Simulation summary

At the HSE06 level, HfSnS2Se2 (space group P2/m) shows a calculated bandgap energy of 0.19 eV.